DFT results

| formula | symmetry | case | functional | remark | result |
|---|---|---|---|---|---|
| Nb3TeCl7 | P-3m1 | - | HSE06+D3(BJ) | - | computed bandgap energy 1.6 eV |
| Pb2CdSeTe2 | Imm2 | (010) face, 12.4 Å thin film | HSE | - | computed Eg^dir 0.704 eV |
| Ca2Pd3 | Cmce | (110) surface, 9.4 Å film | MS-PBEl | - | work function 3.4 eV |
| YPt2Cu2 | I4/mmm | (100) face, 5.6 Å thin film | HSE12s | - | computed bandgap energy 0.0 eV |
| HfTi2Sb | P21/m | - | PET-MAD-S 1.6 (machine-learned potential) | - | average volume per atom 20 Å³ per atom |
| LaInZnTe2Se | Pm | - | MACE-MPA-0 (machine-learned potential) | - | polycrystalline shear modulus in the Voigt-Reuss-Hill approximation 10.66 GPa; Hill Young's modulus EH 26.14 GPa; Γ-point frequency of the computational cell's topmost phonon branch 172.0 cm^-1; enthalpy of mixing ΔH_mix from the P21/m end members LaInZnTe3 and LaInZnSe3 8.339 meV/atom; Poisson's ratio from the Hill-averaged bulk and shear moduli 0.226; polycrystalline longitudinal elastic wave velocity vl 2.407 km/s |
| Sr2SnGe2 | P4/mbm | neutral Sn vacancy, 30-site supercell | r²SCAN | - | near-Fermi-level density of states (DOS, window half-width ≈ 0.4 eV) 0.477 states/eV per atom |
| Y4Mn3Re3Ni2Si8 | I-42m | - | HSE | - | ΔHf -0.6 eV per atom |
| Mo2Co5Rh | Amm2 | - | HSE | - | magnetization M 0.8 μ_B/atom |
| Sc2FeAg | P4/mmm | (110) face, 4.4 Å thin film | WC | doubtful | near-Fermi-level density of states (DOS, window half-width ≈ 0.2 eV) 1.379 states/eV per atom |
| Mn5Si3-type Y5Si3 | - | W incorporated on the Si sublattice, 1-in-12 replacement | r2SCAN+SOC | - | near-Fermi-level density of states (DOS, window half-width ≈ 0.4 eV) 0.604 states/eV per atom |
| Ga2Al3As3Sb2 | Imm2 | (100) face, 6.2 Å thin film | MS-B86bl | doubtful: it includes the strain energy of another functional's geometry | surface energy γ 0.6 J m⁻² |